Calculated properties

We ran r2SCAN on HSE06 geometries on the $\mathrm{O_{i}}$–$\mathrm{Si_{Zr}}$ complex in monoclinic ZrO$_{2}$ (charge -1, spin 1/2, about C1 symmetry, nucleus: Zr with 8 O at 2.07 to 2.40 Å, 2.26 Å from the atom with the most spin) (remark: this charge is never the stable one) and found that its quadrupole interaction constant eQV_zz/h for zirconium-91 is 19.3 MHz and its Voronoi spin population of the atom is -0.010 electrons.